Computed values

V_O + 2 H near the a-Al2O3/a-InGa3Zn2O8 interface, a-Al2O3 side of interface 1, d = 0.7 Å | TASK (remark: one site in one model; one charge is only metastable; includes a wider rearrangement of the stack; the same calculation in HSE06 missed its lab check) | Fermi level above the amorphous InGa3Zn2O8 VBM at which charge states +2 and +1 have equal formation energy: 4.71 eV
oxygen vacancy with incorporated hydrogen near the interface between amorphous HfO2 and the amorphous InGa3Zn2O8 beneath it, a-HfO2 side of interface 1, d = 2.0 Å | r2SCAN (remark: one site in one model; one charge is only metastable; the passivant doesn't stay bonded at the defect; includes a wider rearrangement of the stack; the same calculation in HSE06 missed its lab check) | Fermi level above the amorphous InGa3Zn2O8 VBM at which charge states +3 and +1 have equal formation energy: 3.10 eV